Computed values

When the A step (close-packed, with a square microfacet) on the (111) surface of cobalt disilicide (CoSi$_{2}$) (CaF2 type, unreconstructed, intact Si-Co-Si terrace layer, step height 1 layer, vicinal plane (335), terrace width 11.9 Å, 3rd lowest-energy edge (PBEsol, midpoint μ), min. CN = 4 at Co, ΔN_Si = −1 per period vs. bulk + terraces) is calculated with GGA-PBEsol (remark: such dipoles came out smaller than the few measured ones), the step dipole per period along the edge (positive values lower the work function) is 0.578 D.